Formula, Symmetry, Method, Remark, Result
Zr-Ru-Sn compound ZrRu2Sn, Fm-3m, PBEsol, -, Poisson's ratio (Hill average) 0.280; longitudinal speed of sound in a polycrystal 5.858 km/s; transverse speed of sound in a polycrystal 3.238 km/s; elastic Debye temperature 423.5 K
ordered PbZnS0.5Se1.5, R3m, MS2, doubtful: it includes the strain energy of another functional's geometry, formation energy -0.4 eV per atom